Simulation summary

According to r2SCAN, Sr2YAlS5 (Cmc21) has a mean Bader basin volume (Sr) of 18.8 Å³, a mean Bader basin volume (Y) of 14.3 Å³, a mean Bader basin volume (Al) of 5.3 Å³ and a mean Bader basin volume (S) of 31.8 Å³.